amorphous SiO₂ with 4.1 OH/nm², reaction GeH4 → GeH3* + H* (with the H going to the surface's O, opening one of the surface's Si-O bonds), in-plane cell area 1.45 nm²
functional: optB88-vdW//r2SCAN+rVV10
remark: r2SCAN+rVV10 missed its lab check on barriers; one patch of a glass that a learned potential made; the reference surface relaxed to a lower form; the slab has a lower form
activation barrier (from the adsorbed state): 2.47 eV
transition-state energy (relative to the separated reactants): 2.04 eV

La-substituted polar orthorhombic Hf₀.₅Zr₀.₅O₂ with La on 6.25% of cation sites and 1.56% of the O sites vacant to compensate it, Hf₁₅Zr₁₅La₂O₆₃ SQS supercell, one configuration, matched to the polar phase's (111) plane at +2% biaxial strain, own lowest-energy orientation
functional: r2SCAN+rVV10
effective coordination number of La: 6.6
mean bond length of La: 2.411 Å
effective coordination number of Hf: 6.6
mean bond length of Hf: 2.142 Å
effective coordination number of Zr: 6.4
mean bond length of Zr: 2.148 Å

thermal TiAl ALD with the precursor Ti(C₆H₆)₂ followed by the co-reactant Al(CH₃)₃ on aluminum-terminated γ-phase TiAl(110), doses: 10 Pa for 2 s then 100 Pa for 10 s, with 5 s purges
functional: a mean-field microkinetic model on RPBE//rev-vdW-DF2 (worse than guessing on published processes)
remark: this model missed its lab check; the model has no sink for the precursor's carbon, so any that stays limits growth; saturation is unsure, as dense layers rebuild the surface; no growth of TiAl, with solid C favoured; that may be false, as this functional puts deposition too far uphill; the co-reactant alone keeps depositing its own metal; not yet steady
net Al growth per cycle (300 °C): 0.32 atoms/nm²
net Ti growth per cycle (300 °C): 0.00 atoms/nm²

Si, Cl interstitial defect, spin state with total moment 0 μB for defect charge +1 and 1 μB for defect charge 0
functional: r2SCAN + one-dimensional multiphonon theory with HSE06 coupling
remark: depends on the cell's size; from an extrapolated curve; near or past the s-wave limit, so it only shows fast capture; depends on where the coupling is taken; such values missed their lab check badly, and real capture can be far faster
direct multiphonon capture cross-section at 300 K (electron capture at charge +1): 3e-13 cm²

amorphous HfO2 with 6.7 OH per nm², carrying the product of MoF6 → MoF5* + F* (with one of the surface's O pulled off it and onto the Mo in the product's settled form), H2 adsorbed, 1.19 nm² cell, gas at 10 Pa
functional: transition-state theory on optB88-vdW//r2SCAN+rVV10
remark: not checked against measurements; one patch of a glass that a learned potential made; the precursor's own reaction is doubtful
log10 of the equilibrium fractional coverage by the intact molecule, ignoring reactions (250 °C): -7.8

SiCl₂F* dissociation to SiCl₂* + F* over the hexagonal MoSi₂(10-11) surface with Si termination
functional: optB88-vdW//rev-vdW-DF2
remark: not checked against measurements
reaction energy (each species adsorbed separately): -0.27 eV

W (Im-3m, cubic), suspended 0.47 nm diameter [111]-oriented nanowire, periodic cell containing 3 atoms
functional: PBEsol on rescaled r2SCAN geometries
remark: functionals differ widely on its moments
largest atomic magnetic moment: 0.00 μB

gas-phase reaction Si(CH3)3(OCH3) + Si(OOH)(OSiH3)3 → Si(CH3)3(OOSi(OSiH3)3) + CH3OH, second reactant: a molecular model of a hydroperoxide; surface modeled: silica
functional: transition-state theory with Eckart tunneling on ωB97M-V//ωB97X-D3(BJ)
remark: not checked against measurements
log10 of the rate constant in cm³ molecule⁻¹ s⁻¹ (100 °C, high-pressure limit): -29.2
log10 of the rate constant in cm³ molecule⁻¹ s⁻¹ (200 °C, high-pressure limit): -26.8
log10 of the rate constant in cm³ molecule⁻¹ s⁻¹ (300 °C, high-pressure limit): -25.2
log10 of the rate constant in cm³ molecule⁻¹ s⁻¹ (400 °C, high-pressure limit): -24.1